Calculated properties

[r2SCAN+rVV10 with HSE06 band edges] P-4m2 AlInP₂(112) [zincblende (110)]/P4₂/mnm SnO₂(100) interface: E_v(film) - E_v(substrate) = 2.88 eV, E_c(film) - E_c(substrate) = 2.21 eV
[r2SCAN+rVV10 with HSE06 band edges] P6₃mc AlN(0001)A/R-3m LiRhO₂(0001) interface: E_v(film) - E_v(substrate) = 1.22 eV, E_c(film) - E_c(substrate) = 3.48 eV